r2SCAN meta-GGA gives a (100) slab of LaRhPdSi₂ in I-4m2 (8.3 Å film) a γ_surf of 1.33 J/m2.